First-principles data

r2SCAN meta-GGA run on BeSi4O9 (space group Ccc2, no. 37) finished: bulk modulus = 59 GPa
r2SCAN+rVV10 run on Ta3Ru8Al3Sn2 (space group P4/mmm, no. 123) finished: density = 11.73 g/cm³, energy above competing phases = 12 meV/atom, cohesive energy = 6.69 eV/atom, states at Fermi level = 0.02 per eV per atom
HSE06 hybrid DFT run on Mg11Al6Ti6O32 (space group R32, no. 155) finished: net moment = 0.00 μB/atom
r2SCAN+rVV10 run on Ba2BiInS5 (space group Pnma, no. 62), (011) surface plane finished: ionization energy = 5.00 eV
r2SCAN meta-GGA run on silver metagermanate (space group Cmc21, no. 36) finished: volume = 14.6 Å³/atom
r2SCAN meta-GGA run on Fe2AlB2 MAB phase finished: energy of formation = -0.32 eV/atom
HSE06's gap, shifted by Allen-Heine-Cardona theory (r2SCAN) and a learned potential's expansion (of a structure that only it relaxed) run on barium arsenate (space group R-3m, no. 166) finished: band gap at 300 K, with r2SCAN's phonons = 5.21 eV
r2SCAN meta-GGA run on Rb4Mg4RhBi3 (space group C2/m) finished: shear modulus = 12 GPa, Young's modulus = 29 GPa
r2SCAN+rVV10 run on BaCd4Al12S21 (space group Fmm2) finished: volume = 22.4 Å³/atom
HSE06 hybrid DFT run on Ba6WO6F6 (space group R-3, no. 148) finished: calculated band gap = 4.79 eV
evGW0 from r2SCAN run on Be2Si3CN4 (space group P21, no. 4) finished: least direct gap by evGW0 = 6.01 eV
r2SCAN meta-GGA run on magnesium hexafluorosilicate (space group R-3, no. 148) finished: energy of formation = -3.62 eV/atom
r2SCAN meta-GGA run on ScTi5N4 (space group Pmmm), (010) surface finished: work function = 2.55 eV
r2SCAN+U run on Ti3V2W(PO4)6 (space group R3, no. 146) finished: density = 3.70 g/cm³, energy above competing phases = 27 meV/atom
r2SCAN meta-GGA run on HoPd2Ge (space group Pnma) (remark: 4f levels left out) finished: calculated band gap = 0.00 eV
r2SCAN+D4 run on PmI3 (space group P63/mmc) (remark: 4f moments left out) finished: net moment = 0.00 μB/atom